[r2SCAN meta-GGA] Ni3RhAl4 [#123], (103) facet, no spin: work function Φ = 4.69 eV
[r2SCAN meta-GGA] WAlB [Cmcm], (170) surface: work function Φ = 4.43 eV
[r2SCAN meta-GGA] W3B2 [#127], (111) facet: work function Φ = 4.95 eV
[r²SCAN+D4] Pt3Se4 [C2/m], (001) surface: work function Φ = 5.27 eV